Computed values

With hybrid DFT (HSE06), we obtain for D022 TaAl₃ (I4/mmm) a density of states within about 0.4 eV of the Fermi energy of 0.118 states/eV per atom and a maximum zone-centre vibrational frequency of the computational cell of 365.0 1/cm.
With rMS-RPBEl, we obtain for Sr5CaMg2Ag4 (I4/mmm) (on the lattice of BaSr5Mg2Ag4) a density of states within about 0.4 eV of the Fermi energy of 0.771 states/eV per atom.
With DFT (LDA), we obtain for CoFe (R-3m) a density of states within about 0.4 eV of the Fermi energy of 1.084 states/eV per atom, a spin polarisation in the vicinity of the Fermi level of -66.77 % and a largest on-site spin moment of 2.577 μ_B. When CoFe (Pm-3m) is measured, the ordered moment is 2.9 μB (for Fe).
Calculations on La₆CuAuGa₄ (I4/mmm) with SOGGA yield a density of states within about 0.4 eV of the Fermi energy of 0.812 states/eV per atom and an alloy formation enthalpy from the P4/mmm parent compounds La₃AuGa₂ and La₃CuGa₂ of 5.017 meV/atom.
With HISS, we obtain for Co3IrPt8 (C2/m) a density of states within about 0.4 eV of the Fermi energy of 0.435 states/eV per atom, a spin polarisation in the vicinity of the Fermi level of -1.52 %, a largest on-site spin moment of 2.552 μ_B and an alloy formation enthalpy from the Immm parent compounds IrPt₂ and CoPt₂ of -40.63 meV/atom.
With DFT (r2SCAN), we obtain for Ti6HfSiC4 (P-6m2) (on the lattice of Ti6AlSiC4) a density of states within about 0.4 eV of the Fermi energy of 0.404 states/eV per atom.
Calculations on Y3ScHf4Ag4 (Cm) with HSEsol yield a density of states within about 0.4 eV of the Fermi energy of 0.601 states/eV per atom and an alloy formation enthalpy from the Cmcm parent compounds ScHfAg and YHfAg of 8.875 meV/atom.
Calculations on Mg₃Pt₆Co₂Ni (C2/m) with PBEsol+SOC yield a density of states within about 0.4 eV of the Fermi energy of 0.919 states/eV per atom, a largest on-site spin moment of 1.806 μ_B and a largest magnitude of the atomic orbital moment μ_L of 0.132 μ_B.
Calculations on ScBiSe (P4/nmm) with DFT (LDA) yield a density of states within about 0.4 eV of the Fermi energy of 0.453 states/eV per atom.
With DFT (r2SCAN), we obtain for Hf₆Ag₅Au (Cmm2) a density of states within about 0.4 eV of the Fermi energy of 0.475 states/eV per atom.
With WC, we obtain for HfTi2CN (Imm2) a density of states within about 0.4 eV of the Fermi energy of 0.438 states/eV per atom.
With AM05+U, we obtain for Ti₄S₃O₃ (C2) (remark: doubtful: the cells may be in different spin or electronic states, so their differences needn't come from the stated change) a density of states within about 0.4 eV of the Fermi energy of 0.295 states/eV per atom.
Calculations on V₆Mn₄CoPd (I4/mmm) with MS-B86bl yield a density of states within about 0.4 eV of the Fermi energy of 0.763 states/eV per atom, a spin polarisation in the vicinity of the Fermi level of 10.28 % and a largest on-site spin moment of 1.439 μ_B.
Calculations on HfNb3S8 (C2/m) with vdW-DF3-opt2 yield a density of states within about 0.4 eV of the Fermi energy of 0.494 states/eV per atom.
Calculations on TiIrPt₂ (P4/mmm) with BLYP yield a density of states within about 0.4 eV of the Fermi energy of 0.535 states/eV per atom.
With HISS+SOC, we obtain for Sc₄Nb₄Sn₃Ge (I4mm) a density of states within about 0.4 eV of the Fermi energy of 0.627 states/eV per atom.